Computed values

* Y4Al4O11 (Pm), Ca substituting for Y (site 1 of 4), 1 in 8: r2SCAN+D3(BJ) (remark: doubtful) net spin moment of the cell 1 μB
* Fe6Al2B (P-62m), neutral B-on-Al antisite, 27-atom cell, from the pure elements: HSE (remark: doubtful: it includes the strain energy of another functional's geometry) formation energy 0.95 eV
* CuRu2O6 (P42/mnm, No. 136): HSE (remark: doubtful: it includes the strain energy of another functional's geometry) formation energy -0.65 eV/atom
* ordered CdGeP0.5Sb1.5 (C2, No. 5): r²SCAN bulk modulus 52 GPa